Calculations on the trigonal Ge<sub>3</sub>Si (11-20) surface [P3m1] (11.9 Å slab, dangling bonds saturated with H) with DFT-PBEsol yield a surface energy referenced to the bulk and molecular H<sub>2</sub> of 0.320 J/m2.
Calculations on the rhombohedral SiGe (0001) surface [R-3m] (19.4 Å slab, dangling bonds saturated with H) with DFT (LDA) yield a surface energy referenced to the bulk and molecular H<sub>2</sub> of 0.160 J/m2.
Calculations on the 4H-SiC (10-10) surface (10.7 Å slab, dangling bonds saturated with H) with PET-OMAD-S+D3(BJ) (machine-learned potential) yield a surface energy referenced to the bulk and molecular H<sub>2</sub> of 0.346 J/m2.
Calculations on the (110) surface of diamond cubic Si [Fd-3m] (3.9 Å film, hydrogen-capped) with DFT-PBEsol (remark: doubtful: it includes the strain energy of another functional's geometry) yield a surface energy referenced to the bulk and molecular H<sub>2</sub> of 0.169 J/m2.
Calculations on the diamond-cubic Ge (110) surface (10.1 Å slab, dangling bonds saturated with H) with DFT-PBEsol yield a surface energy referenced to the bulk and molecular H<sub>2</sub> of 0.377 J/m2.
With DFT (LDA), we obtain for the (110) surface of SnSiGe2 [I-42d] (6.3 Å film, hydrogen-capped) a surface energy referenced to the bulk and molecular H<sub>2</sub> of 0.162 J/m2.
With DFT-PBE, we obtain for the (11-20) surface of Ge5Si [P3m1] (4.0 Å film, hydrogen-capped) a surface energy referenced to the bulk and molecular H<sub>2</sub> of 0.283 J/m2.
Calculations on the (110) surface of α-Sn [Fd-3m] (4.6 Å film, hydrogen-capped) with DFT (LDA) yield a surface energy referenced to the bulk and molecular H<sub>2</sub> of 0.320 J/m2.